A Cu–C defect pair (Cuᵢ–C_O) in alpha-quartz SiO₂ (spin-polarized, total moment 1 μB at charge state -2 and 0 μB at charge state -3, not the lowest-energy structure but a metastable one at charge state -3) was studied in HISS (remark: one charge is never the lowest (negative U); an unsure charge correction; such values missed their lab check), where its relaxation energy (charge -2, from the geometry of charge -3) equals 1.69 eV, its Huang Rhys factor (charge -2, from the geometry of charge -3) equals 85, its effective phonon energy (charge -2, along the -2/-3 configuration coordinate) equals 16 meV, its relaxation energy (charge -3, from the geometry of charge -2) equals 2.04 eV, its Huang Rhys factor (charge -3, from the geometry of charge -2) equals 78 and its effective phonon energy (charge -3, along the -2/-3 configuration coordinate) equals 23 meV. Within DD-r²SCAN + one-dimensional multiphonon theory with HSE06 coupling, Ni in an interstitial position in monoclinic HfO₂ [No. 14] (spin state with total moment 1 μB for defect charge +1 and 0 μB for defect charge 0) (remark: a lower electronic state was found; one vibration describes it poorly; other routes probably dominate; such values missed their lab check badly, and real capture can be far faster) is found to have a direct multiphonon capture cross-section at 300 K (electron capture at charge +1) of 1.9e-17 cm².